Simulation summary

At the a collision-limit estimate on r2SCAN-D4//PBE0-D3(BJ) level, the gas-phase reaction Pt(CO)3(CNMe) → Pt(CO)2(CNMe) + CO (CNMe: methyl isocyanide) (remark: not checked against measurements) shows an upper bound on log10(k∞/s⁻¹) at 200 °C of 10.7, an upper bound on log10(k∞/s⁻¹) at 300 °C of 12.1 and an upper bound on log10(k∞/s⁻¹) at 400 °C of 13.0. According to B3LYP-D4/C-PCM with no outer waters, InF6³⁻ (aq) (singlet octahedral complex) has a zero-point energy (ZPE) of 22.5 kJ mol⁻¹, a harmonic frequency ω of the symmetric stretching vibration of the bonds around In of 437 cm-1 and an indium coordination number (CN) of 6.